Simulation summary

When the rubidium copper gold bromide Rb₂Cu₂AuBr₆ in C2/m is calculated with r²SCAN+rVV10, the imaginary part of the dielectric constant due to interband transitions at 0.5 eV is 1.6, the imaginary part of the dielectric constant due to interband transitions at 0.75 eV is 3.8, the imaginary part of the dielectric constant due to interband transitions at 1 eV is 2.2, the imaginary part of the dielectric constant due to interband transitions at 1.25 eV is 1.2, the imaginary part of the dielectric constant due to interband transitions at 1.5 eV is 1.1 and the imaginary part of the dielectric constant due to interband transitions at 2 eV is 1.3.